- amorphous InGaZnO4 (cooled at 3 K/ps), O atom (bonded to 2 Ga and 2 Zn; 2.54 Å from the defect) at an O vacancy holding one H (charge +1; as H on metal; the missing O was bonded to 2 In, 1 Ga and 1 Zn; nearest metals In at 2.1 Å, Zn at 2.2 Å, Ga at 2.2 Å, In at 2.8 Å and Ga at 3.3 Å): r2SCAN (remark: not checked against measurements; a learned potential made the glass; includes a lasting rearrangement of the glass; without the cell's charged background, about 0.2 eV higher per unit of positive charge; with the core hole its sign may differ) initial-state O 1s core-level binding energy shift relative to the O average in the defect-free film 0.53 eV, initial-state O 1s core-level binding energy shift relative to the same atom in the defect-free structure 0.49 eV